{"compound": "YWN3", "space_group": "C2/c", "method": "r²SCAN", "hole mass (at 3° from c) [m_e]": 0.57, "hole mass (at 3° from the normal to the bc plane) [m_e]": 1.9, "hole mass (along b) [m_e]": 2.8}
{"compound": "ScNbO4", "space_group": "C2/m", "method": "r²SCAN", "hole mass (along b) [m_e]": 4.2, "hole mass (at 16° from the normal to the ab plane) [m_e]": 14}
{"compound": "Na2CuAsS4", "space_group": "I-4", "method": "r²SCAN", "hole mass (in the ab plane) [m_e]": 5.0, "hole mass (along c) [m_e]": 2.1}
{"compound": "paralammerite (Cu3(AsO4)2)", "method": "r²SCAN", "hole mass (along b) [m_e]": 4.0, "hole mass (along c) [m_e]": 4.4}
{"compound": "Rb4PdAs2S8", "space_group": "P-1", "method": "r2SCAN+rVV10", "hole mass (at 6° from b) [m_e]": 2.3, "hole mass (at 5° from the normal to the ab plane) [m_e]": 6.3, "hole mass (at 9° from a) [m_e]": 14}
{"compound": "K4ZnBi2", "space_group": "C2221", "method": "r2SCAN+rVV10", "hole mass (along c) [m_e]": 0.97, "hole mass (along b) [m_e]": 2.7, "hole mass (along a) [m_e]": 5.4}
{"compound": "Ga4SiO8", "space_group": "C2/m", "method": "r²SCAN", "hole mass (along b) [m_e]": 3.7, "hole mass (at 9° from the normal to the ab plane) [m_e]": 4.6, "hole mass (at 9° from a) [m_e]": 27}
{"compound": "KInAs2O7", "space_group": "P-1", "method": "r²SCAN", "hole mass (at 9° from [101]) [m_e]": 12, "hole mass (at 7° from the normal to the ac plane) [m_e]": 40}
{"compound": "SrCa8Sb6", "space_group": "R-3", "method": "r2SCAN+rVV10", "hole mass (in the ab plane) [m_e]": 1.4, "hole mass (along c) [m_e]": 0.22}
{"compound": "C10H14O5", "space_group": "P-1", "method": "r2SCAN+rVV10", "hole mass (at 8° from b) [m_e]": 1.5, "hole mass (at 11° from the normal to the bc plane) [m_e]": 6.0}
{"compound": "BiMg2RhO6", "space_group": "R3", "method": "r²SCAN", "hole mass (in the ab plane) [m_e]": 3.6, "hole mass (along c) [m_e]": 3.5}
{"compound": "C3H8S2", "space_group": "P21/c", "method": "r2SCAN+rVV10", "hole mass (at 12° from [10−1]) [m_e]": 1.7, "hole mass (at 4° from [101]) [m_e]": 4.7, "hole mass (along b) [m_e]": 14}